First-principles data

| Compound | System | Method | Remark | W 4f7/2 BE (vs. EF, one-point calibration to experiment) [eV] | W 4f7/2 binding energy shift relative to the substrate peak [eV] |
|---|---|---|---|---|---|
| bare W(110) | surface W atom (bonded to 10 W, and to O of the adsorbate; 0.1 Å above the adsorbate-free surface's top heavy atom) beside intact adsorbed iPrOH, coverage 0.88 per nm² | PBEsol ΔSCF on r²SCAN+rVV10 geometries | its lab check passed, but had no case like this | 31.47 | 0.07 |